- (101̄4) Ca₃TbAu₂As₄ surface (R3̄m): r²SCAN workfunction 4.46 eV
- TaTeS (P3̄m1): optB86b-vdW (remark: the magnetic order is undecided) maximum local magnetic moment 0.08 μB, μ_0M_s 0.04 T, modulus of the electron spin polarization P(EF) 6 %, magnetic energy difference ΔE = E_other − EFM (lowest-energy other order) 1 meV per magnetic atom
- BeSb₂ (C2/c): r²SCAN+rVV10 total magnetic moment per atom 0.00 μB/atom
- Ag5Ga6O12 (I-4): r²SCAN shear modulus 18 GPa, Young's modulus 50 GPa
- ZrSi2O6 (P-31m): r²SCAN compression modulus 267 GPa
- (101̄1) Hf₂TaW₃ surface (P6₃/mmc): r²SCAN γ_surf 3.04 J/m2
- ZnInGaO4 (P2/m): r²SCAN mean atomic volume 11.7 A^3/atom
- Sc₂Nb₃Si₄ (Pnma): r²SCAN average energy of a set of vacancies 2.82 eV
- MnCo₇As₂₃S (P1): r²SCAN compression modulus 115 GPa
- Sr₂InAsO₆ (P2₁/c): HSE calculated E_gap 2.89 eV
- Sn28O41Se (P1): HSE calculated energy gap including spin-orbit interaction 3.24 eV
- La₄Cu₃Ge₂O₆ (P3̄m1): r²SCAN total magnetic moment per atom 0.00 μB/atom